First-principles data

Ge₄Ni₃Sr₂Zn (P-4m2)
functional: SevenNet-l3i5 (machine-learned potential)
B_0: 77 GPa

P₂Sc₄Se₃ (C2/m)
functional: BEEF-vdW
electron effective mass: 0.48 m0

HgMn₅Se₃Te₃ (P3m1)
functional: HSE06
net magnetization: 2.08 μB per atom

Na4Li4HfTiO8 (P-1)
functional: r²SCAN
distance from titanium to the furthest atom in its first coordination sphere: 2.054 Å

I₃La, 2D sheet
functional: GGA-PBEsol
electron effective mass: 1.55 m0

MoP₂Re (P6₃/mmc)
functional: GGA-PBEsol
cell volume per atom: 14.0 A^3/atom

LaSi₂Zn (P2₁/m), +0.75% uniaxial strain along [100]
functional: BEEF-vdW
near-Fermi-level density of states (DOS, window half-width ≈ 0.2 eV): 0.372 states/eV per atom
E(ε) − E(0): 0.228 meV per atom
σ_uniaxial (tensile > 0): 0.502 GPa

WTiS2Se2 (P-6m2), +2.4% biaxial strain in the (0001) plane, other dimensions held
functional: GFN1-xTB (tight binding)
remark: doubtful: it relaxed to a cell whose proportions differ from the given one's by over 8%
near-Fermi-level density of states (DOS, window half-width ≈ 0.2 eV): 0.828 states/eV per atom
E(ε) − E(0): 11.50 meV per atom
average in-plane normal stress (+ tensile, − compressive): 4.138 GPa